r2SCAN meta-GGA run on cubic BN (F-43m) with Ge on 1.56% of the B sites (1.3×10²¹ cm⁻³), periodic array of neutral dopants, at the undoped r2SCAN lattice, no spin-orbit coupling (remark: not checked against measurements) finished: shift of the valence band maximum on doping, referenced to the host atomic cores = -0.039 eV, band-unfolding weight of the VBM state = 99 %, Ge share of the VB edge = 0.3 %, doping-induced conduction band edge shift (aligned at the host cores) = -0.134 eV, spectral weight retained by the conduction band edge = 98 %, Ge contribution to the conduction band minimum = 6.1 %
HSE06 ΔSCF on r²SCAN+rVV10 geometries run on clean β-Ga2O3(010) surface, C atom (bonded to 2 C and O) of intact adsorbed hexafluoroacetylacetone (enol), coverage 0.73 per nm² (remark: its lab check passed, but had no case like this; the surface is metastable, as it has a lower form; at best metastable, as a reacted form is lower; a bond of the surface opens) finished: BE(C 1s) relative to E_vac of the surface prior to adsorption (single-line experimental calibration) = 293.11 eV
r²SCAN+rVV10 run on Si(100)-(2×1), with one H on each dimer atom, reaction Si-H* + Al(OMe)3 → Si-Al(OMe)2* + MeOH (ligand exchange on a hydrogen-ended surface), 1.18 nm² cell finished: ZPVE correction to ΔE‡ referenced to the adsorbed reactants = -0.06 eV, zero-point vibrational energy (ZPVE) correction to the transition state energy with respect to the isolated reactants = -0.05 eV, zero-point correction to the adsorption energy of the unreacted molecule = 0.01 eV, ZPE correction to the reaction energy from separated reactants to separated products = 0.05 eV
rev-vdW-DF2 run on CH3OH adsorbed on Ru(0001) precovered with 1.3 (Cp) per nm², 1.59 nm² cell (remark: this method missed its lab check on clean surfaces; the clean surface's cell may differ in width) finished: ΔΔE_ads vs. clean surface (positive = weaker binding) = 0.08 eV
r2SCAN meta-GGA run on monoclinic ZrO2 in P21/c, Si on Zr's site next to Si on Zr's site, charge +1, C1 symmetry, atom: the defect's Si with the longer distance to its nearest O, with 6 O as neighbours finished: on-site force constant along the stiffest axis (all other atoms fixed) = 24.8 eV/Å², on-site IFC (intermediate axis, other atoms fixed) = 22.4 eV/Å², on-site IFC (softest axis, other atoms fixed) = 14.9 eV/Å²
LAK on r²SCAN geometries run on indium gallium oxide (amorphous, 2 In per 1 Ga), Ga atom (bonded to 5 O; 3.79 Å from the defect) at an O vacancy (charge 0; the missing O was bonded to 1 In and 2 Ga; nearest metals In at 1.5 Å, Ga at 1.9 Å, In at 3.2 Å, Ga at 3.2 Å and Ga at 3.4 Å) (remark: such values missed their lab check; a learned potential made the glass; includes a lasting rearrangement of the glass) finished: quadrupole interaction constant C_Q of the ⁷¹Ga nucleus = 14.2 MHz
HSE06 hybrid DFT run on Sr/Nb co-doped tetragonal HfO2 (P42/nmc) with 3.12% Sr and 6.25% Nb on the cation sites, stress-free, one quasi-random Hf29Nb2SrO64 cell (remark: not checked against measurements; the tetragonal cell is distorted, and is tetragonal only on average) finished: average ion-clamped dielectric constant ε_∞ = 4.50
LAK on r²SCAN geometries run on amorphous In-Ga-Zn oxide (In:Ga:Zn = 3:2:1), Ga atom (bonded to 5 O; 3.26 Å from the defect) at an O vacancy with one H 6.8 Å away (charge +1; as H on metal; the missing O was bonded to 2 In, 1 Ga and 1 Zn; the metals nearest to the vacant site are Zn at 1.9 Å, In at 1.9 Å, Ga at 2.3 Å, In at 2.5 Å and In at 3.4 Å) (remark: such values missed their lab check; a learned potential made the glass; includes a lasting rearrangement of the glass) finished: quadrupole interaction constant C_Q of the ⁷¹Ga nucleus = 10.0 MHz
PBEsol ΔSCF on r²SCAN+rVV10 geometries run on bare InP(110), O atom (bonded to P of the surface) of reacted N2O (split into N2 (with no bond to the surface) and O (on P)), coverage 0.68 per nm² (remark: not checked against measurements; other products may be lower) finished: O 1s core-electron binding energy shift (ΔCEBE) relative to O bound to N in an isolated N2O molecule = -7.60 eV
rev-vdW-DF2 run on dissociation of adsorbed Rh(CH2CHCH2)(CO)2 into adsorbed Rh(CO)2 and CH2CHCH2 on mixed Al/Rh-terminated RhAl(110) precovered with 15.8 aluminum atoms per nm², 1.01 nm² cell (remark: the surface itself rearranges; DFT didn't follow the whole path; the saddle is mainly another motion than the bond's breaking) finished: TS Rh···C distance (bond cleavage) = 2.49 Å, magnitude of the imaginary frequency at the transition state in the rigid-slab approximation = 127 cm-1, ΔZPE‡ (forward) = -0.03 eV
GGA-PBEsol run on single Pd atom adsorbed at the B step edge (triangular microfacet) of Al(111) (remark: the same calculation in r2SCAN+rVV10 missed its lab check on metal adatoms; the adatom is metastable, as it's lower once it enters or rearranges the surface) finished: adsorption energy at the step foot, relative to the free atom (negative = bound) = -5.652 eV
HSE06 hybrid DFT run on Ga vacancy (V_Ga) near the heterojunction of pseudomorphic Al0.5Ga0.5N with GaN(0001), 3.6 Å into the GaN from interface 1, the Ga face, (0001), of GaN against Al0.5Ga0.5N, at a site bonded to 4 N (remark: one site in one model; the defect moves or rebonds away from this site; includes a wider rearrangement of the stack; this method missed its lab check) finished: +4/+3 trap level above the GaN valence band edge = 0.17 eV, E_C − E_t (+4/+3, GaN) = 3.04 eV, +4/+3 trap level above the Al0.5Ga0.5N valence band edge = 0.60 eV, E_C − E_t (+4/+3, Al0.5Ga0.5N) = 3.55 eV
HSE06 on r²SCAN geometries run on indium zinc oxide (amorphous, 2 In per 1 Zn), O atom (bonded to 2 In and 1 Zn; 2.88 Å from the defect) at interstitial H (charge -1; as a hydroxyl; nearest metals In at 2.4 Å, In at 2.6 Å, Zn at 2.7 Å, Zn at 2.7 Å and In at 2.8 Å) (remark: such values missed their lab check; a learned potential made the glass; it may ionize in a larger cell; metals trap two of the electrons, and in HSE06 such forms are almost never as stable as charge +1) finished: NQCC C_Q for ¹⁷O = 3.75 MHz
ωB97M-V/SMD//B3LYP-D4 run on second intermediate in the aqueous cleavage of the Ge-S bond of Ge(OH)3-SGeH3 (a cluster model of sulfur-passivated germanium) by HF, 3 further explicit waters, etchant at 1 mol/L, associative path; at this point: adduct finished: Ge–S(leaving group) Wiberg bond index = 0.26, intrinsic atomic orbital (IAO) charge on the Ge center = 1.74 e, charge of the departing S atom in the intrinsic atomic orbital basis = -0.26 e, Wiberg bond order of the new Ge–F bond = 0.53
r²SCAN+rVV10 run on amorphous InGaZnO4 with an areal OH density of 6.9 groups/nm², reaction O-Hf(C5H5)(NMe2)2* + H2O → O-Hf(C5H5)(NMe2)(OH)* + HNMe2 (co-reactant's ligand exchange; following O-H* + HfCp(NMe2)3 → O-Hf(C5H5)(NMe2)2* + HNMe2; the grafted Hf is bonded to two O of the surface), 1.16 nm² cell (remark: one patch of a glass that a learned potential made) finished: Hf-O bond length of the newly formed bond in the product = 2.01 Å
HSE06 hybrid DFT run on rutile GeO2 in P42/mnm, Sc on Ge's site, charge 0, spin 1/2, about Cs symmetry, nucleus: Ge with 6 O at 1.88 to 1.91 Å, 4.32 Å from the atom with the most spin, mean of 2 alike (remark: the isotropic part lacks core polarization) finished: smallest-magnitude principal value of the ⁷³Ge hyperfine tensor = 1.23 MHz, intermediate-magnitude principal value of the ⁷³Ge hyperfine tensor = 1.46 MHz, largest-magnitude principal value of the ⁷³Ge hyperfine tensor = 1.47 MHz